G0W0+BSE predicts that hexagonal C1 Ca1 F1 K1 O3 (space group P-6m2) has a binding energy of the first direct exciton of 2.155 eV and a n_BSE(589 nm) of 1.585.

HSE06+BSE predicts that Cs2MgCl4 (space group I4/mmm) has a binding energy of the first direct exciton of 0.926 eV, an optical gap (lowest bright exciton) of 5.425 eV and a n_BSE(589 nm) of 1.794.

HSE06+BSE predicts that MgCN2 (space group P63/mmc) (-3.6% uniaxial strain along [1-100]) has a binding energy of the first direct exciton of 1.167 eV and a n_BSE(589 nm) of 1.933.

HSE06+BSE gives Li2HgBr4 (space group I-42m) (at 0.5 GPa) a binding energy of the first direct exciton of 0.727 eV, an optical gap (lowest bright exciton) of 2.851 eV and a n_BSE(589 nm) of 2.158.